the reaction SiFI3* → SiFI2* + I* on Ru/Si-terminated CsCl-type RuSi(110) by rev-vdW-DF2 (remark: the saddle is mainly another motion than the bond's breaking) -> Si-I distance in the transition state (breaking bond) 2.56 Å, magnitude of the transition state's imaginary frequency (rigid slab) 25 cm-1, net Bader charge on the adsorbate in the transition state 0.04 e, zero-point correction to the forward barrier -0.01 eV
gas-phase reaction CoCl(CO)4 → CoCl(CO)3 + CO by ωB97M(2)//PBE0-D3(BJ) (remark: this method missed its lab check; far from the other functionals; a ground state's spin is unsure) -> bond dissociation enthalpy at 298 K 161.6 kJ/mol
ferroelectric lithium metaniobate, S_O by HSE06 (remark: this charge state isn't settled) -> distance from the S atom to its nearest neighbour, Li (charge -1) 2.20 Å, displacement of the S atom from the lattice site (charge -1) 0.40 Å
bare TiN(100) slab, reaction WF6 → WF5* + F* at a full inhibitor layer of butanethiol (bound by BuSH → C4H9S* + ½ H2; 5.6 per nm²), supercell area 1.78 nm², p_gas = 10 Pa by transition-state theory on rev-vdW-DF2//r2SCAN+rVV10 (remark: not checked against measurements; an unconfirmed saddle; its electronic state is in doubt; other bonds change too; the inhibitors move aside, over an unknown barrier; the product can fall back, so it assumes a further step that takes 1 s; the reference layer relaxed to a lower form; with estimated vibrations) -> log10 of the net rate per site in s⁻¹, ignoring competing reactions (250 °C) -18.8, log10 of the net rate per site in s⁻¹, ignoring competing reactions (400 °C) -16.5, log10 of the net rate per site in s⁻¹, ignoring competing reactions (550 °C) -15.8
polar orthorhombic (Pca21) Hf0.5Zr0.5O2 with Ti on 12.5% of the cation sites, stress-free, one Hf14Zr14Ti4O64 SQS, monodomain, 1 = long axis, 3 = polarization direction with fluorite as the nonpolar reference by r2SCAN (remark: not checked against measurements; functionals disagree widely) -> piezoelectric constant d33,f of a clamped film (along c) -6.26 pm/V
non-crystalline InGaZnO4 formed by cooling at 3 kelvin per picosecond, O atom (neighbours Ga at 1.94 Å (which has 5 O), Zn at 2.01 Å (4 O), In at 2.06 Å (4 O); 2.79 Å from the defect) at an O vacancy (charge 0; the missing O was bonded to 1 Ga and 2 Zn; nearest metals Ga at 1.4 Å, Zn at 1.8 Å, Zn at 1.9 Å, Ga at 2.9 Å and Ga at 3.0 Å), 1 eV line broadening, absolute energy scale set by the measured peak of ZnO by r2SCAN with a full core hole (remark: not checked against measurements; a learned potential made the glass) -> peak cross-section of the O K-edge absorption (1st of 3 peaks) 0.79 Mb, peak cross-section of the O K-edge absorption (2nd of 3 peaks) 0.91 Mb, peak cross-section of the O K-edge absorption (3rd of 3 peaks) 0.45 Mb
SiO2 on 4H-SiC(1-100), O atom (bonded to 1 H at 0.98 Å and 1 Si at 1.61 Å with an angle of 109°; bonded to the added H; 1.3 Å into the amorphous SiO2 from the interface) at interstitial H (charge -1; 0.6 Å into the amorphous SiO2 from the interface) in a stack by r2SCAN ΔSCF on HSE06 geometries (remark: atoms' shifts narrowly missed their lab check; one small model of the interface; the H stays a proton, with its electrons on the stack's own atoms) -> core-level O 1s binding-energy shift (relative to the same atom without the defect) -1.13 eV
ligand-exchange pathway from AlF3 + TiCl4 to AlClF2 + TiCl3F in the gas phase by PW6B95-D3(BJ)//ωB97X-D3(BJ) (remark: not checked against measurements) -> reaction enthalpy at 298 K 2.0 kJ/mol
HF adsorbed on Al-terminated γ-TiAl(110) by rev-vdW-DF2 (remark: this method missed its lab check on binding energies; some starts fell apart, so it may be short-lived) -> harmonic free energy of adsorption at 10 Pa (200 °C) 0.64 eV, harmonic free energy of adsorption at 10 Pa (300 °C) 0.82 eV, harmonic free energy of adsorption at 10 Pa (400 °C) 1.00 eV
Q³ α-cristobalite SiO2(101) surface (4.9 SiOH nm⁻²), band of the bend of OH bonded to Si (the highest in wavenumber of 3 such; one mode per cell) at the reacting site after the step O-H* + Hf(OMe)4 → O-Hf(OMe)3* + MeOH, lateral cell size 1.6 nm² by r2SCAN+rVV10 (remark: such values missed their lab check in r2SCAN+rVV10; the product may have lower forms) -> harmonic wavenumber 1077 cm-1, harmonic wavenumber with D in place of H 801 cm-1
wurtzite ZnO (P63mc), vanadium (V, which isn't a vacancy) on Zn's site, charge +2, spin 1/2, about Cs symmetry, nucleus: Zn with 4 O at 1.93 to 2.11 Å, 3.27 Å from the atom with the most spin, mean of 2 alike by HSE06 (remark: the isotropic part lacks core polarization) -> principal ⁶⁷Zn hyperfine value (smallest in size) 3.45 MHz, principal ⁶⁷Zn hyperfine value (middle in size) 3.54 MHz, principal ⁶⁷Zn hyperfine value (largest in size) 4.49 MHz
elementary step CH2CN* + O* → CHCN* + OH* on Ni(111) by rev-vdW-DF2 (remark: this method missed its lab check) -> activation barrier from the separately adsorbed reactants 1.35 eV
am-Al2O3 with a surface OH concentration of 7.2 per nm², Cl atom (bonded to Ta) of intact adsorbed TaCl5, adsorbate coverage of 0.90 per nm² by PBEsol ΔSCF on r2SCAN+rVV10 geometries (remark: not checked against measurements; one small patch, and a learned potential made the glass; the surface is metastable, as it has a lower form; a bond of the surface opens) -> core-level Cl 2p3/2 binding-energy shift (relative to Cl bonded to Ta in gaseous TaCl5, 2.27 Å from its heavy neighbour) -3.48 eV
B2 CaHg, r2SCAN-optimized geometry by r2SCAN + SOC -> ballistic conductance per area (across the (001) plane) 0.516 ×10¹⁵ S/m², ballistic conductance per area (across the (110) plane) 0.619 ×10¹⁵ S/m², ballistic conductance per area (across the (111) plane) 0.684 ×10¹⁵ S/m²
strontium gold germanide (SrAu3Ge) (P4/nmm), r2SCAN-optimized geometry by HSE06 + Boltzmann transport with a constant relaxation time (remark: the same calculation in r2SCAN missed its lab check on Hall coefficients for a constant mean free path) -> ordinary weak-field Hall coefficient at 295 K (negative if electron-like) (field along a) -2.15 ×10⁻¹⁰ m³/C, ordinary weak-field Hall coefficient at 295 K (negative if electron-like) (field along c) -2.38 ×10⁻¹⁰ m³/C, ordinary weak-field Hall coefficient at 295 K (negative if electron-like) (averaged over directions) -2.23 ×10⁻¹⁰ m³/C
wurtzite aluminium nitride, (Zn_Al + H_i) complex, net charge 0 e by r2SCAN -> Bader charge of N (one atom 1.9 Å from the defect's centre) -1.98 e, Bader charge of N (one atom 2.1 Å from the defect's centre) -2.21 e, Bader charge of N (mean over 2 atoms 2.2 Å from the defect's centre) -2.21 e, Bader charge of Al (mean over 3 atoms 2.9 Å from the defect's centre) 2.41 e, Bader charge of Al (mean over 4 atoms 3.1 Å from the defect's centre) 2.42 e, Bader charge of N (one atom 3.3 Å from the defect's centre) -2.39 e